| crystal | symmetry | system | method | result | expt. |
|---|---|---|---|---|---|
| cubic HgS | #223 | - | r2SCAN meta-GGA | heat of formation -0.12 eV/atom | HgS (P3121): formation enthalpy -58.2 kJ/mol, or -0.302 eV/atom (298 K, red form) |
| tetragonal Ca$_2$CuAlO$_4$ | #123 | - | r2SCAN meta-GGA | D$_{calc}$ 3.87 g/cm3; energy above the convex hull of competing phases 75 meV atom⁻¹; atomization energy per atom 5.57 eV/atom | - |
| monoclinic ordered NaIn$_{0.5}$Ga$_{0.5}$Ge$_2$N$_4$ | #7 | (010)-oriented surface, against: water | r2SCAN+rVV10 | semilocal ionisation potential IP = E$_{vac}$ − E$_V$ 5.18 eV; depth of the conduction band minimum below the vacuum level in semilocal DFT 3.21 eV | - |
| Ca3Co2PdN2 | P-4m2 | - | r2SCAN meta-GGA | cell volume per atom 16.6 A^3/atom | - |
| orthorhombic NbGeB | #63 | - | r2SCAN meta-GGA | cell volume per atom 12.6 A^3/atom | - |
| monoclinic ScTi$_5$N$_3$ | #12 | neutral V$_{\mathrm{N}}$ | r2SCAN meta-GGA | M$_{tot}$(with vacancy) − M$_{tot}$(pristine) 0.00 μB | - |
| orthorhombic GaOF | #62 | - | r2SCAN+rVV10 | net spin moment 0.00 Bohr magnetons per atom | - |
| monoclinic Cu$_2$GeS$_3$ | - | - | r2SCAN meta-GGA | cell volume per atom 18.3 A^3/atom | - |
| Y7Cu3Te12 | P1 | - | r2SCAN+rVV10 | heat of formation -1.34 eV/atom | - |
| trigonal Rb$_3$K$_3$Sn$_2$O$_3$I$_4$ | #164 | Te$_{\mathrm{I}}$ | the study of a defect (r2SCAN+rVV10, against HSE06's band edges, with one trapped carrier's self-interaction removed) | mid-gap defect formation energy in the most favourable chemical-potential limit 0.09 eV | - |
| triclinic ordered Hf$_{0.75}$Zr$_{0.25}$O$_2$ | #1 | - | r2SCAN meta-GGA | heat of formation -3.77 eV/atom | - |
| monoclinic BeSi$_4$O$_9$ | #5 | - | HSE06 with spin-orbit coupling where it matters, over all directions | electron band mass 0.51 mₑ | - |